When the aqueous cleavage of the Si-O bond of Si(CH=CH2)(CH3)2-OSiH3 (a cluster model of a silylated oxide or low-k film) by HF (3 further explicit waters, etchant at 1 mol/L, associative path) is calculated with ωB97M-V/C-PCM//B3LYP-D4 (remark: this method missed its lab check; the change with temperature is unreliable), the log10 of the reaction rate per bond in 1/s from the Eyring equation at 80 °C with 1 M etchant is -5.5.